When cubic Mg$_{3}$CdTe$_{4}$ [P$\bar{4}$3m] is calculated with r2SCAN, the slope of the CB edge energy vs. temperature at T = 300 K in a fixed cell is -0.27 meV/K, the zero-point shift ΔE$_{CBM}$ excluding lattice expansion is -32 meV and the phonon-induced CBM shift at T = 300 K in a fixed cell is -96 meV.

We ran r2SCAN on orthorhombic indium vanadate and found that its temperature coefficient of the valence band edge at 300 K (fixed lattice) is 0.35 meV/K, its VBM ZPR (fixed lattice) is 220 meV and its fixed-lattice ΔE$_{VBM}$(300 K) is 279 meV.

We ran r2SCAN on trigonal CaMg$_{2}$As$_{2}$ [P$\bar{3}$m1] and found that its temperature coefficient of the valence band edge at 300 K (fixed lattice) is 0.10 meV/K, its VBM ZPR (fixed lattice) is 30 meV and its fixed-lattice ΔE$_{VBM}$(300 K) is 48 meV.

We ran r2SCAN on orthorhombic lithium indium sulfide [Pna2$_{1}$] and found that its slope of the CB edge energy vs. temperature at T = 300 K in a fixed cell is -0.41 meV/K, its zero-point shift ΔE$_{CBM}$ excluding lattice expansion is -78 meV and its phonon-induced CBM shift at T = 300 K in a fixed cell is -165 meV.